First-principles data

When Pd diffusion along the Σ5 (310)[001] symmetric tilt grain boundary in fcc Rh is calculated with RPBE (remark: the same calculation in r2SCAN missed its lab check), the migration energy of the Pd–vacancy pair on Rh sites along [001] is 1.07 eV and the migration energy of the Pd–vacancy pair on Rh sites along [13̄0] is 1.06 eV.